Computed values

[PBEsol] L10 NiFe in P4/mmm, (110) surface, 8.7 Å film: mean distance to the nearest neighbour = 2.440 Å, distance between the film's outermost nuclei = 6.960 Å, shortest distance between two atoms = 2.423 Å
[PBE] Ru2GaP in P21, (100) surface, 14.3 Å film: mean distance to the nearest neighbour = 2.343 Å, distance between the film's outermost nuclei = 13.54 Å, shortest distance between two atoms = 2.246 Å
[PBEsol] PbSnSeTe in R3m, (11-20) surface, 6.6 Å film: mean distance to the nearest neighbour = 2.791 Å, distance between the film's outermost nuclei = 4.472 Å, shortest distance between two atoms = 2.554 Å
[PBEsol] orthorhombic ZnMg5O6 in Cmmm, (010) face, 19.0 Å thick film: mean distance to the nearest neighbour = 2.100 Å, distance between the film's outermost nuclei = 17.04 Å, shortest distance between two atoms = 2.084 Å